Calculated properties

| Crystal | Symmetry | Functional | Result |
|---|---|---|---|
| trigonal Fe-Co-Ni compound Fe4CoNi | P3m1, #156 | r2SCAN | B0 188 GPa |
| rhombohedral Li-Ru-Ga compound Li4RuGa2 | R-3m, #166 | r2SCAN | volume 14.6 Å3/atom |